## NbAs [I41md], (100) surface, 8.6 Å film
DFT-PBE results
remark: doubtful: it includes the strain energy of another functional's geometry
γ_surf: 2.24 J m⁻²

## TiMo [Cmmm], (100)-oriented surface, 6.3 Å film
DFT (LDA) results
remark: doubtful: it includes the strain energy of another functional's geometry
γ_surf: 2.92 J m⁻²

## NbWCN [Cm], (010)-oriented surface, 8.7 Å film
CHGNet 0.3.0 (machine-learned potential) results
γ_surf: 1.70 J m⁻²

## CoCu2 [I4/mmm], (001) surface, 11.0 Å film
DFT-PBEsol results
γ_surf: 1.85 J m⁻²

## AlBNP [P3m1], (11-20)-oriented surface, 6.3 Å film
DFT-PBEsol results
remark: doubtful: it includes the strain energy of another functional's geometry
γ_surf: 1.42 J m⁻²

## manganese selenide (MnSe) [Fm-3m], (001)-oriented surface, 12.8 Å film
MACE-MPA-0 (machine-learned potential) results
γ_surf: 0.22 J m⁻²

## PdSn [Pnma], (010)-oriented surface, 4.0 Å film
DFT-PBE results
γ_surf: 0.83 J m⁻²

## rock-salt ScN [Fm-3m], (001) surface, 6.8 Å film
LDA (VWN) results
remark: doubtful: it includes the strain energy of another functional's geometry
γ_surf: 1.56 J m⁻²

## NiCdSn2 [P-3m1], (10-10)-oriented surface, 11.0 Å film
vdW-DF2 results
γ_surf: 0.54 J m⁻²

## D022 TaAl3 [I4/mmm], (100) surface, 7.7 Å film
DFT-PBE results
γ_surf: 1.98 J m⁻²

## wurtzite aluminum arsenide, (10-10)-oriented surface, 10.4 Å film
PET-OMat-S (machine-learned potential) results
γ_surf: 0.63 J m⁻²

## zirconium titanate (ZrTiO4) [C2/m], (001)-oriented surface, 6.5 Å film
DFT-PBEsol results
γ_surf: 1.15 J m⁻²

## silica (SiO2) [Pna2_1], (010)-oriented surface, 14.3 Å film
PET-OMAD-S (machine-learned potential) results
γ_surf: 1.98 J m⁻²
experimental value: SiO2 (phase not stated): mean surface energy = 0.307 J/m² (silica)

## TiO2-II [Pbcn], (001) surface, 9.8 Å film
Buckingham (force field) results
γ_surf: 1.90 J m⁻²
experimental value: TiO2 (rutile, P42/mnm): mean surface energy = 2.2 J/m² (calorimetry)

## Cu2Sb-type manganese aluminum germanide [P4/nmm], (100)-oriented surface, 9.6 Å film
DFT-PBEsol results
γ_surf: 1.63 J m⁻²

## SnGe2STe2 [Cm], (010)-oriented surface, 6.3 Å film
DFT (LDA) results
remark: doubtful: it includes the strain energy of another functional's geometry
γ_surf: 0.48 J m⁻²

## TaW2N3 [P-62m], (10-10) surface, 12.9 Å film
DFT-PBE results
remark: doubtful: it includes the strain energy of another functional's geometry
γ_surf: 1.96 J m⁻²

## CdZn4Se5 [I-4m2], (100)-oriented surface, 6.2 Å film
DFT-PBE results
γ_surf: 0.33 J m⁻²

## protactinium dicarbide (PaC2) [I4/mmm], (001)-oriented surface, 12.2 Å film
r²SCAN+SOC results
remark: doubtful: it includes the strain energy of another functional's geometry
γ_surf: 1.69 J m⁻²

## Pt3Hg [Pm-3m], (111)-oriented surface, 6.9 Å film
DFT-PBEsol results
γ_surf: 1.29 J m⁻²